{"formula": "AuCs₂I₆Sb", "sg": "P4/mmm, no. 123", "xc": "revTPSS", "remark": "doubtful", "DOS near EF (about ±0.2 eV) [states/eV per atom]": 0.162}
{"formula": "lead germanide PbGe", "sg": "F4̄3m, no. 216", "case": "ε_[111] = -1.6%, uniaxial", "xc": "PET-OMAD-S (machine-learned potential)", "cell volume per atom [A^3/atom]": 31.4}
{"formula": "mercury scandium sulfide HgSc₂S₄", "sg": "P4̄2m, no. 111", "xc": "DFT-LDA", "calculated min. direct gap [eV]": 1.575}
{"formula": "B₂NP", "sg": "R3m, no. 160", "xc": "DFT (PBE)", "hole effective mass mh* harmonically averaged over directions [m0]": 0.303}
{"formula": "Cu-Pd-Au-Sn compound CuPd₂AuSn₂", "sg": "P3̄m1, no. 164", "case": "external pressure of 10 GPa", "xc": "DFT (PBE)", "cell volume per atom [A^3/atom]": 16.5}
{"formula": "ClMn₂N", "sg": "P4̄m2, no. 115", "xc": "DFT (PBE)", "DOS near EF (about ±0.2 eV) [states/eV per atom]": 0.654, "Fermi-surface average of vF [10⁵ m/s]": 2.309, "spin polarization near the Fermi level [%]": -54.01, "largest on-site spin moment [μ_B]": 2.116}
{"formula": "Mo-Pt-Pd compound Mo₂Pt₃Pd", "sg": "Pmm2, no. 25", "case": "biaxial ε∥ = -1%, (001) plane", "xc": "vdW-DF2", "cell volume per atom [A^3/atom]": 16.5}
{"formula": "SnSSe", "case": "sheet", "xc": "r2SCAN meta-GGA", "remark": "doubtful", "EA [eV]": 5.38}